tetragonal Zr2Si (I4/mcm, no. 140), at the r2SCAN equilibrium geometry by PBEsol + Boltzmann transport with a constant relaxation time (remark: the same calculation in r2SCAN missed its lab check on Hall coefficients for a constant mean free path; a component's sign depends on the scattering that is assumed; so anisotropic that a polycrystal's value can lie far from the mean) -> ordinary low-field Hall coefficient RH for B ∥ a at 295 K (negative for electrons) 0.673 ×10⁻¹⁰ m³/C, ordinary weak-field Hall coefficient at 295 K with the field along the c axis (negative for electron-like carriers) 13.6 ×10⁻¹⁰ m³/C, directionally averaged low-field Hall coefficient R0 at T = 295 K 4.97 ×10⁻¹⁰ m³/C
orthorhombic IrCuB (Fdd2, no. 43), r2SCAN cell and atomic positions, with b > a > c by HSE06 + Boltzmann transport with a constant mean free path (remark: the same calculation in r2SCAN missed its lab check) -> ordinary low-field Hall coefficient RH for B ∥ a at 295 K (negative for electrons) 2.62 ×10⁻¹⁰ m³/C, ordinary Hall coefficient R0 at 295 K in a weak field parallel to b (negative for electron-like carriers) -3.82 ×10⁻¹⁰ m³/C, ordinary weak-field Hall coefficient at 295 K with the field along the c axis (negative for electron-like carriers) -5.69 ×10⁻¹⁰ m³/C, directionally averaged low-field Hall coefficient R0 at T = 295 K -2.30 ×10⁻¹⁰ m³/C
NaTl-type LiCd (Fd-3m), r2SCAN structure by r²SCAN + spin-orbit coupling + Boltzmann transport with a constant mean free path (remark: the same calculation in r2SCAN missed its lab check) -> ordinary Hall coefficient R0 in the weak-field limit at 295 K (negative for electron-like carriers) 0.670 ×10⁻¹⁰ m³/C
tetragonal LaPd2Ga2 (P4/nmm, no. 129), at the r2SCAN equilibrium geometry by PBEsol + Boltzmann transport with a constant relaxation time (remark: the same calculation in r2SCAN missed its lab check on Hall coefficients for a constant mean free path; a lower, magnetic state may exist; the mean Hall coefficient's sign depends on the scattering that is assumed; so anisotropic that a polycrystal's value can lie far from the mean) -> ordinary low-field Hall coefficient RH for B ∥ a at 295 K (negative for electrons) -0.456 ×10⁻¹⁰ m³/C, ordinary weak-field Hall coefficient at 295 K with the field along the c axis (negative for electron-like carriers) 1.08 ×10⁻¹⁰ m³/C, directionally averaged low-field Hall coefficient R0 at T = 295 K 0.057 ×10⁻¹⁰ m³/C
tetragonal Y3Ni4B4C3 (I4/mmm, no. 139), at the r2SCAN equilibrium geometry by r²SCAN + Boltzmann transport with a constant mean free path (remark: this method missed its lab check) -> ordinary low-field Hall coefficient RH for B ∥ a at 295 K (negative for electrons) -6.13 ×10⁻¹⁰ m³/C, ordinary weak-field Hall coefficient at 295 K with the field along the c axis (negative for electron-like carriers) -6.81 ×10⁻¹⁰ m³/C, directionally averaged low-field Hall coefficient R0 at T = 295 K -6.35 ×10⁻¹⁰ m³/C
monoclinic Zr2Cu (C2/m, no. 12), r2SCAN-optimized geometry with lattice parameters b < c < a by r²SCAN + spin-orbit coupling + Boltzmann transport with a constant mean free path (remark: the same calculation in r2SCAN missed its lab check; the mean Hall coefficient's sign depends on the scattering that is assumed) -> directionally averaged low-field Hall coefficient R0 at T = 295 K 0.105 ×10⁻¹⁰ m³/C
BaMgGe (P4/nmm), r2SCAN structure by r²SCAN + Boltzmann transport with a constant relaxation time (remark: this method missed its lab check on Hall coefficients for a constant mean free path; its Fermi surface is small, so slight doping could change this greatly; the mean Hall coefficient's sign depends on the scattering that is assumed; so anisotropic that a polycrystal's value can lie far from the mean) -> ordinary low-field Hall coefficient RH for B ∥ a at 295 K (negative for electrons) -17.0 ×10⁻¹⁰ m³/C, ordinary weak-field Hall coefficient at 295 K with the field along the c axis (negative for electron-like carriers) -36.7 ×10⁻¹⁰ m³/C, directionally averaged low-field Hall coefficient R0 at T = 295 K -23.6 ×10⁻¹⁰ m³/C
tetragonal YNi2P2 (I4/mmm, no. 139), at the r2SCAN equilibrium geometry by PBEsol + Boltzmann transport with a constant mean free path (remark: the same calculation in r2SCAN missed its lab check) -> ordinary low-field Hall coefficient RH for B ∥ a at 295 K (negative for electrons) 2.67 ×10⁻¹⁰ m³/C, ordinary weak-field Hall coefficient at 295 K with the field along the c axis (negative for electron-like carriers) 3.31 ×10⁻¹⁰ m³/C, directionally averaged low-field Hall coefficient R0 at T = 295 K 2.88 ×10⁻¹⁰ m³/C